{"formula": "Al6NP4As", "sg": "P3m1", "case": "at 6 GPa", "xc": "r2SCAN", "computed Eg^dir [eV]": 0.722}
{"formula": "Hf2S", "sg": "P63/mmc", "case": "+0.75% shear strain between [0001] and [11-20]", "xc": "WC", "computed band gap [eV]": 0.00}
{"formula": "Na3AuTe2", "sg": "I4132", "xc": "GLLB-SC", "computed Eg^dir [eV]": 3.843}
{"formula": "ordered CdS0.5Te0.5", "sg": "P4/mmm", "xc": "r2SCAN", "computed band gap [eV]": 0.00}
{"formula": "stibnite antimony trisulfide", "case": "+1.5% biaxial strain in the (100) plane", "measured": "unstrained Sb2S3 (orthorhombic, Pnma): band gap 1.72 eV (298 K, direct)", "xc": "r2SCAN+rVV10", "computed band gap [eV]": 1.44}
{"formula": "CdLa2MnO6", "sg": "R-3", "xc": "PBEsol+SOC", "net spin moment [μB/atom]": 0.30}
{"formula": "C12H16Cl2AuN4O2", "sg": "P-1", "case": "at 4 GPa", "xc": "BEEF-vdW", "remark": "doubtful: the average over energy may be far from the value at the Fermi level itself, and can even change the other way", "electronic DOS in a window of about ±0.4 eV centered on the Fermi energy [states/eV per atom]": 0.073}
{"formula": "TaNbW6", "sg": "P4/mmm", "xc": "PET-MAD-S 1.6 (machine-learned potential)", "Voigt–Reuss–Hill shear modulus [GPa]": 104.9, "E_VRH [GPa]": 269.2, "c11 [GPa]": 346.7, "c12 [GPa]": 134.5, "c13 [GPa]": 138.7, "c33 [GPa]": 342.7}
{"formula": "MgZnPbMnO6", "sg": "R3", "xc": "B1WC", "net spin moment [μB/atom]": 0.30}
{"formula": "Mg4Zn3O7", "sg": "R-3m", "case": "at 4 GPa", "xc": "LDA", "computed Eg^dir [eV]": 2.407}
{"formula": "BaIrRhO6", "sg": "P312", "case": "at 2 GPa", "xc": "HSE06", "remark": "doubtful", "computed Eg^dir [eV]": 0.584}
{"formula": "Hf3Rh5", "sg": "Pbam", "xc": "PET-OMAD-S (machine-learned potential)", "compression modulus [GPa]": 198}